First-principles data

r2SCAN+D3(BJ) predicts that Na3LaAc2Te6 (C2/m) has a mean atomic volume of 35.5 Å³ per atom. PET-OMat-S (machine-learned potential) predicts that YPdAs (P-6m2) has a mean atomic volume of 20.4 Å³ per atom. LDA predicts that ordered Cd0.25Hg0.25Zn0.5S (Cm) (at 4 GPa) has a mean atomic volume of 20.4 Å³ per atom. GGA-PBEsol predicts that BaAgI5Br (P1) has a mean atomic volume of 43.0 Å³ per atom.